Formula	Symmetry	Case	expt.	Theory	Remark	Ionization potential [eV]
monoclinic ZrTiO4	#13	(010) facet, thickness t = 11.0 Å	-	vdW-DF-cx	-	5.87
tetragonal ZnS	#136	(001) facet, thickness t = 15.2 Å	ZnS (phase not stated): ionisation energy = 7.5 eV (photothreshold)	PBEsol	-	6.03
monoclinic RbAuI3	#12	(100) facet, thickness t = 17.6 Å	-	r2SCAN	-	5.35
CuPt-type Ga2AsSb	-	(11-20) facet, thickness t = 10.4 Å	-	PBEsol	-	4.68
rhombohedral GaAlSb2	#160	(11-20) facet, thickness t = 8.8 Å	-	PBEsol	-	4.76
rhombohedral K5Cl3Br2	#166	(11-20) facet, thickness t = 4.5 Å	-	PBEsol	-	5.88
tetragonal LaOCl	-	(100) facet, thickness t = 8.3 Å	-	HSE06@PBE	-	6.97
Na2S	Pnma	(001) surface, 4.2 Å film	-	PBE	-	3.06
cubic Mg2Si	#225	(110) facet, thickness t = 11.2 Å	-	PBE	-	3.96
Mg3ZnO4	R-3m	(11-20) surface, 6.0 Å film	-	HSEsol	-	5.69
3C-SiC	#216	(110) facet, hydrogen-terminated film, 13.9 Å thick	-	vdW-DF	-	5.37
antifluorite Mg2Sn	#225	(111) facet, thickness t = 7.8 Å	-	PBEsol+D3(BJ)	-	3.56
Ge3SSeTe	P3m1	(11-20) surface, 6.0 Å film	-	HSE06	-	4.87
MoS2	-	Mo_S^{0} center in a sheet, supercell of 36 atoms	-	HSE06@PBE	doubtful	5.37
tetragonal PbF2	#92	(001) facet, thickness t = 6.0 Å	-	r2SCAN	-	6.26
wurtzite BN	-	(11-20) facet, thickness t = 10.2 Å	-	PBEsol	-	6.75
tetragonal ThOS	#129	(100) facet, thickness t = 9.8 Å	-	PBEsol	-	4.76
GeSb2Se2Te2	-	sheet	-	PBE	doubtful	5.80
rhombohedral BAlSb2	#160	(11-20) facet, thickness t = 4.0 Å	-	PBE	-	5.15
rhombohedral SnSb2Se2Te2	#160	atomically thin sheet, number of layers: 1	-	r²SCAN+rVV10	doubtful	5.20
rhombohedral Sb2SeTe2	#160	atomically thin sheet, 3-layer stack	-	HSE06	doubtful	4.27
tetragonal LiBeP	#129	(100) facet, thickness t = 5.4 Å	-	HSE06@PBE	-	4.89
monoclinic HfZrO4	#7	(010) facet, thickness t = 10.1 Å	-	LDA	-	7.22
orthorhombic Li2AgAlN2	#31	(100) facet, thickness t = 8.0 Å	-	HSE06@PBE	doubtful: the cells may differ in a second way, such as a distortion that only some of them made, so their differences needn't come from the stated change	4.35